Simulation summary

According to a dielectric-dependent hybrid with spin–orbit coupling, the junction between Sr0.5Pb0.5HfO3 and BaZr0.25Hf0.75O3 grown on BaZr0.25Hf0.75O3(001) has a hole barrier from the first layer into the second of 0.895 eV, a calculated first layer's gap of 4.457 eV and a calculated second layer's gap of 5.509 eV.

According to a dielectric-dependent hybrid with spin–orbit coupling, the junction between La0.5Y0.5Ga0.25Sc0.75O3 and LaScO3 grown on La0.5Y0.5Ga0.25Sc0.75O3(001) has a hole barrier from the first layer into the second of -0.046 eV, a calculated first layer's gap of 6.503 eV and a calculated second layer's gap of 6.209 eV.

According to a dielectric-dependent hybrid with spin–orbit coupling, the junction between KTaO3 and SrTiO3 grown on KTaO3(001) has a hole barrier from the first layer into the second of -0.402 eV, a calculated first layer's gap of 3.775 eV and a calculated second layer's gap of 3.371 eV.

At the a dielectric-dependent hybrid with spin–orbit coupling level, the junction between LaAlO3 and SrGeO3 grown on LaAlO3(001) shows a hole barrier from the first layer into the second of 0.058 eV, a calculated first layer's gap of 5.680 eV and a calculated second layer's gap of 2.620 eV.